Q: What does PBE0@PBE give for ordered Ga0.2Al0.8As in Cm, monoclinic (ε_[001] = -2%, uniaxial)?
A: The calculated electronic band gap is 2.50 eV.

Task: estimate the HSE result for Sn3HfS3Se5 in Pm, monoclinic (remark: doubtful: the step to a band edge, which was taken from another method's bands, may not hold here).
Answer: calculated electronic band gap 0.27 eV

Q: What does DFT-LDA give for ordered CdS0.5Se0.5 in I2_12_12_1, orthorhombic (+2% biaxial strain in (001), no Poisson relaxation)?
A: The calculated electronic band gap is 0.36 eV.

Q: What does WC give for InBaAs in I4_1md, tetragonal?
A: The calculated electronic band gap is 0.00 eV.